## 2H-gallium phosphide, +1.6% uniaxial strain along [11-20]
r²SCAN results
energy relative to the unstrained cell: 2.276 meV/atom
uniaxial stress, positive in tension: 2.359 GPa

## NiCo2Pd (P4mm, no. 99)
HLE17 results
net moment: 1.08 μB per atom

## ordered RuAl0.5Ga0.5 (P4/mmm, no. 123)
LDA results
density of states within about 0.2 eV of the Fermi level: 0.792 states/eV per atom
mean Fermi velocity: 4.872 10⁵ m/s

## Sc2NS (R3m, no. 160)
LDA results
density of states within about 0.2 eV of the Fermi level: 0.460 states/eV per atom
mean Fermi velocity: 3.396 10⁵ m/s

## AlTe (aluminum monotelluride) (R3m, no. 160)
LDA results
volume: 29.8 Å³ per atom

## Cs2AgBiCl6 double perovskite (Fm-3m)
GGA-PBEsol results
mean electronic relative permittivity: 4.471
long-wavelength refractive index (mean over directions): 2.114
birefringence (extraordinary less ordinary index): 0.000

## RbMgN3O6 (R3, no. 146)
SevenNet-0 (machine-learned potential) results
volume: 13.9 Å³ per atom

## AuIn2 (P4/mmm, no. 123)
r2SCAN-L results
remark: doubtful
mean Fermi velocity: 9.515 10⁵ m/s

## Hg2STe (P3m1)
r²SCAN results
lowest optical phonon at the zone centre (negative if imaginary): 12.07 cm⁻¹

## VCo2Zn (P4/mmm, no. 123)
HSE results
energy of formation: 0.19 eV per atom

## HfTa3C4 (Cmmm)
LDA results
energy of formation: -0.80 eV per atom

## BaAgAl2 (R-3m, no. 166)
r2SCAN-L results
volume: 26.9 Å³ per atom